the aqueous cleavage of the B-N bond of B(OH)2-NHBH2 (a cluster model of boron nitride) by OH⁻, 3 further explicit waters, etchant at 1 mol/L, associative path
functional: DLPNO-CCSD(T)/CBS//B3LYP-D4 plus ωB97M-V/SMD solvation
remark: this method missed its lab check; the change with temperature is unreliable
log10 of the Eyring rate per bond in s⁻¹ (80 °C, 1 mol/L of etchant): -0.3